AlAsGa2SSe2 (Cm) / HSE / average distance from Se to its 2 nearest neighbors 2.451 Å / average distance from S to its 2 nearest neighbors 2.200 Å
K2PbSSe (P21/m) / r²SCAN / average distance from Se to its 2 nearest neighbors 2.889 Å
AlPSeS2 (C2/m) / r2SCAN+D3(BJ) / average distance from Se to its 2 nearest neighbors 2.407 Å / average distance from S to its 2 nearest neighbors 2.254 Å
monoclinic Ga2Se3 / HSE / average distance from Se to its 2 nearest neighbors 2.421 Å
AuCsSeTe2 (C2/c) / r²SCAN / average distance from Se to its 2 nearest neighbors 2.624 Å / average distance from Te to its 2 nearest neighbors 2.615 Å
Sb2N2TeSe (P-1) / rVV10 / average distance from Se to its 2 nearest neighbors 2.670 Å
Ag2Bi2F4SSe (Amm2) / HSE / average distance from Se to its 2 nearest neighbors 2.459 Å
Rb2Au2Se3S (Amm2) / r²SCAN / average distance from Se to its 2 nearest neighbors 2.484 Å